Calculations on tetragonal (P42/nmc) HfO₂ co-doped with La on 6.25% and Al on 6.25% of the cation sites, with compensating vacancies on 3.12% of the O sites (relaxed lattice parameters and positions (zero stress), one Hf₂₈La₂Al₂O₆₂ SQS, no configurational averaging) with r2SCAN+rVV10 (remark: the tetragonal cell is distorted, and is tetragonal only on average) yield an effective number of nearest neighbors of O of 3.1 and an average bond length of O of 2.104 Å.
With r2SCAN+rVV10, we obtain for monoclinic (P21/c) Hf0.5Zr0.5O2 with Ba on 6.25% of the cation sites and compensating vacancies on 3.12% of the O sites (clamped to the polar phase's (111) plane at +2% biaxial strain, in its own lowest orientation, one quasi-random Hf15Zr15Ba2O62 cell) an effective number of nearest neighbors of O of 3.2 and an average bond length of O of 2.128 Å.
Calculations on wurtzite ZnO with Na on 8.33% of the cation sites and Ga on 8.33% of the cation sites (stress-free, one quasi-random Zn40Na4Ga4O48 cell) with r2SCAN+rVV10 yield an effective number of nearest neighbors of O of 3.8 and an average bond length of O of 1.960 Å.
Calculations on aluminum-doped Hf₀.₅Zr₀.₅O₂, monoclinic P21/c polymorph, 6.25% cation-site substitution, 1.56% of O sites vacant as compensation (relaxed lattice parameters and positions (zero stress), one Hf₁₅Zr₁₅Al₂O₆₃ SQS, no configurational averaging) with r2SCAN+rVV10 yield an effective number of nearest neighbors of O of 3.3 and an average bond length of O of 2.112 Å.
With r2SCAN+rVV10, we obtain for layered hexagonal (held flat) Ga₀.₇₅Sc₀.₂₅N with O on 6.25% of anion sites and compensating vacancies on 2.08% of cation sites (relaxed lattice parameters and positions (zero stress), one Ga₃₅Sc₁₂N₄₅O₃ SQS, no configurational averaging) an effective number of nearest neighbors of O of 3.2 and an average bond length of O of 2.008 Å.
With r2SCAN+rVV10, we obtain for polar orthorhombic (Pca21) Hf₀.₅Zr₀.₅O₂ with Ba on 3.12% of the cation sites and compensating vacancies on 1.56% of the O sites ((111)-oriented film at -2% biaxial strain, single Zr₁₆Hf₁₅BaO₆₃ special quasirandom structure) an effective number of nearest neighbors of O of 3.3 and an average bond length of O of 2.123 Å.
With r2SCAN+rVV10, we obtain for antipolar Pbca-Hf₀.₅Zr₀.₅O₂ with 6.25% of the host cations replaced by germanium (in-plane cell vectors of the polar phase's (001) plane scaled by +1% biaxial strain, own orientation of lowest energy, one special quasi-random Hf₁₅Zr₁₅Ge₂O₆₄ cell) an effective number of nearest neighbors of O of 3.3 and an average bond length of O of 2.127 Å.
Calculations on polar orthorhombic (Pca21) Hf0.5Zr0.5O2 with Gd on 6.25% of the cation sites and compensating vacancies on 1.56% of the O sites (clamped to the polar phase's (001) plane at -1% biaxial strain, in its own lowest orientation, one quasi-random Hf15Zr15Gd2O63 cell) with r2SCAN+rVV10 yield an effective number of nearest neighbors of O of 3.4 and an average bond length of O of 2.133 Å.
With r2SCAN+rVV10, we obtain for dysprosium-doped Hf₀.₅Zr₀.₅O₂, monoclinic P21/c polymorph, 12.5% cation-site substitution, 3.12% of O sites vacant as compensation (relaxed lattice parameters and positions (zero stress), one Hf₁₄Zr₁₄Dy₄O₆₂ SQS, no configurational averaging) an effective number of nearest neighbors of O of 3.4 and an average bond length of O of 2.141 Å.
Calculations on Ca-doped tetragonal (P42/nmc) Hf₀.₅Zr₀.₅O₂ with Ca on 3.12% of cation sites and compensating vacancies on 1.56% of O sites (in-plane cell vectors of the polar phase's (111) plane scaled by 0% biaxial strain, own orientation of lowest energy, one special quasi-random Zr₁₆Hf₁₅CaO₆₃ cell) with r2SCAN+rVV10 yield an effective number of nearest neighbors of O of 3.3 and an average bond length of O of 2.147 Å.
With r2SCAN+rVV10, we obtain for Sn-substituted Pca2₁ Hf₀.₅Zr₀.₅O₂, 6.25% of cation sites ((111)-oriented film at 0% biaxial strain, single Hf₁₅Zr₁₅Sn₂O₆₄ special quasirandom structure) an effective number of nearest neighbors of O of 3.4 and an average bond length of O of 2.136 Å.
Calculations on polar orthorhombic (Pca21) Hf₀.₅Zr₀.₅O₂ with La on 18.8% of the cation sites and compensating vacancies on 4.69% of the O sites (relaxed lattice parameters and positions (zero stress), one Hf₁₃Zr₁₃La₆O₆₁ SQS, no configurational averaging) with r2SCAN+rVV10 (remark: the polar phase is strongly distorted) yield an effective number of nearest neighbors of O of 3.2 and an average bond length of O of 2.157 Å.
Calculations on Er-doped tetragonal (P42/nmc) Hf₀.₅Zr₀.₅O₂ with Er on 6.25% of cation sites and compensating vacancies on 1.56% of O sites (in-plane cell vectors of the polar phase's (111) plane scaled by -2% biaxial strain, own orientation of lowest energy, one special quasi-random Hf₁₅Zr₁₅Er₂O₆₃ cell) with r2SCAN+rVV10 (remark: the tetragonal cell is distorted, and is tetragonal only on average) yield an effective number of nearest neighbors of O of 3.4 and an average bond length of O of 2.147 Å.
Calculations on Nb-doped m-Hf₀.₅Zr₀.₅O₂ (space group P21/c), 12.5% Nb and 3.12% charge-compensating vacancies on the cation sites (relaxed lattice parameters and positions (zero stress), one Zr₁₄Hf₁₃Nb₄O₆₄ SQS, no configurational averaging) with r2SCAN+rVV10 yield an effective number of nearest neighbors of O of 3.3 and an average bond length of O of 2.113 Å.
Calculations on Al–Si co-doped polar o-phase HfO₂ (Pca2_1) with Al on 6.25% and Si on 3.12% of cation sites, compensated by vacancies on 1.56% of O sites (relaxed lattice parameters and positions (zero stress), one Hf₂₉Al₂SiO₆₃ SQS, no configurational averaging) with r2SCAN+rVV10 yield an effective number of nearest neighbors of O of 3.2 and an average bond length of O of 2.084 Å.
With r2SCAN+rVV10, we obtain for HfO₂ in the monoclinic P21/c phase with cation-site fractions of 12.5% Gd and 6.25% Ge and a compensating O-site vacancy fraction of 3.12% (relaxed lattice parameters and positions (zero stress), one Hf₂₆Gd₄Ge₂O₆₂ SQS, no configurational averaging) (remark: a more distorted form of the stress-free monoclinic phase is lower) an effective number of nearest neighbors of O of 3.2 and an average bond length of O of 2.106 Å.